Calculated properties

formula, symmetry, method, result
SnBiAs2, R3m, DFT-LDA, average volume per atom 25.2 Å³ per atom
Ba4Ga3Si, Pmm2, r2SCAN meta-GGA, electronic density of states near the Fermi level (within about 0.2 eV) 0.933 states/eV per atom
C18H10Cl2Sb2, P21/c, vdW-DF3-opt2, theoretical E_gap 2.66 eV
PtAs2O2, R-3m, HSE12, theoretical E_gap 0.00 eV